Calculated properties

bare W(110), surface W atom (bonded to H and 10 W, and to C of the adsorbate; level with the adsorbate-free surface's top heavy atom) beside intact adsorbed Hf(NEtMe)4, coverage 0.67 per nm²
functional: PBEsol ΔSCF on r2SCAN+rVV10 geometries
remark: its lab check passed, but had no case like this
binding energy of the W 4f7/2 photoemission line (zero at the Fermi level, calibrated using one measured line): 31.18 eV
W 4f7/2 CLS relative to the substrate component: -0.21 eV